When rhombohedral CGe5Sn2 (R3m, no. 160) is calculated with DFT-LDA, the elastic stiffness c33 is 174.8 GPa, the elastic stiffness c44 is 45.12 GPa, the Hill-averaged Poisson ratio is 0.230, the empirically estimated Vickers hardness is 7.527 GPa, the polycrystalline P-wave velocity is 4.890 km s⁻¹ and the isotropic aggregate VS is 2.895 km s⁻¹.